With r2SCAN+rVV10, we obtain for the (100) surface of CsCdAs in P4/nmm (6.9 Å film) a surface energy per unit area of 0.50 J/m².

Calculations on Li on the Pd site (Li_Pd) (next to 3 Ca and 6 In) in trigonal CaPdIn in P31m (substitution level 1/9) with r2SCAN yield a substitutional energy of 1.25 eV.